rev-vdW-DF2//r2SCAN+rVV10 predicts that clean p(2×2) Si(100) with tilted (buckled) surface dimers and adsorbed MoOCl4 (coverage 0.85 per nm², intact) (remark: the same calculation in r2SCAN+rVV10 missed its lab check; partly dissociated, with a bond stretched by over 18%; at best metastable, as a reacted form is lower in r2SCAN+rVV10) has an adsorption energy (negative if bound) of -3.39 eV. HSE06 ΔSCF on r2SCAN geometries gives amorphous In-Ga-Zn oxide (In:Ga:Zn = 5:1:6) (defect-free, quenched sample 2) (remark: such values missed their lab check; a learned potential made the glass) a change in the mean binding-energy difference O 1s less In 3d (relative to crystalline In2O3) of -0.09 eV, a change in the mean binding-energy difference O 1s less Ga 2p (relative to crystalline β-Ga2O3) of -0.26 eV and a change in the mean binding-energy difference O 1s less Zn 2p (relative to crystalline ZnO) of -0.48 eV. ωB97X-D3(BJ) gives gaseous Te(NH2)2⁺ (doublet, cation of: diamidotellurium) a shortest Te-N distance (center to ligand) of 1.929 Å, a longest Te-N distance (center to ligand) of 1.950 Å and a N-Te-N angle of 93 degrees. HSE06 on r2SCAN geometries predicts that substitutional Al on the Si site at a pure-edge threading dislocation (b = a) in hexagonal carborundum (SiC) (P6_3mc) (4H polytype, Burgers vector 1/3⟨11-20⟩, line along [0001], glide plane (1-100), lowest core structure found, one defect per 10.1 Å of line) (remark: the same calculation in r2SCAN missed its lab check in Si; may not be converged with the cell's size; a better reconstructed core would probably bind less) has a binding energy to the dislocation (positive if they attract, Fermi level 0.97 eV above the valence band) of 1.71 eV and a binding energy to the dislocation (positive if they attract, Fermi level 1.89 eV above the valence band) of 1.34 eV. HSE06 ΔSCF on r2SCAN geometries gives an In atom (neighbours O at 2.12, 2.14, 2.21 and 2.31 Å; H at 1.80 Å; nearest metal In at 3.14 Å; 1.8 Å from the defect) at an O vacancy holding one H (charge -1; as H on metal; the missing O was bonded to 2 In and 2 Zn; nearest metals In at 2.0 Å, Zn at 2.0 Å, In at 2.5 Å, Zn at 2.8 Å and Ga at 3.6 Å) in amorphous InGaZnO4 (remark: not checked against measurements; a learned potential made the glass; it may ionize in a larger cell; metals trap two of the electrons, and in HSE06 such forms are almost never as stable as charge +1; without the cell's charged background, about 0.2 eV higher per unit of positive charge) a core-level In 3d binding-energy shift (relative to its element's mean in the defect-free film) of 0.34 eV. HSE predicts that a substitutional C impurity at the O site (CO) in α-quartz silicon(IV) oxide (P3_221) (charge -1, spin 1/2, about C1 symmetry, nucleus: Si with 3 O at 1.65 to 1.66 Å and 1 C at 1.74 Å, 1.74 Å from the atom with the most spin) (remark: the isotropic part lacks core polarization) has a principal ²⁹Si hyperfine value (smallest in size) of 38.1 MHz, a principal ²⁹Si hyperfine value (middle in size) of 48.5 MHz and a principal ²⁹Si hyperfine value (largest in size) of 50.4 MHz. PBE0-D3(BJ)//ωB97X-D3(BJ) predicts that gaseous GaMe(tBu) (name: (tert-butyl)(methyl)gallium) (remark: not checked against measurements) has a vertical ionization energy of 6.66 eV, an adiabatic ionization energy of 5.72 eV, a vertical electron affinity of 0.63 eV, an adiabatic electron affinity of 1.01 eV and an anion vertical detachment energy of 1.27 eV. r2SCAN + Boltzmann transport with a constant relaxation time predicts that orthorhombic InCa2N (Cmcm) (r2SCAN structure, axes a < c < b) (remark: this method missed its lab check on Hall coefficients for a constant mean free path; so anisotropic that a polycrystal's value can lie far from the mean; numerically unsure, as it hardly conducts in one direction) has an ordinary weak-field Hall coefficient at 295 K (negative if electron-like) (field along a) of 5.92 ×10⁻¹⁰ m³/C, an ordinary weak-field Hall coefficient at 295 K (negative if electron-like) (field along b) of 4.45 ×10⁻¹⁰ m³/C, an ordinary weak-field Hall coefficient at 295 K (negative if electron-like) (field along c) of 0.265 ×10⁻¹⁰ m³/C and an ordinary weak-field Hall coefficient at 295 K (negative if electron-like) (averaged over directions) of 3.54 ×10⁻¹⁰ m³/C.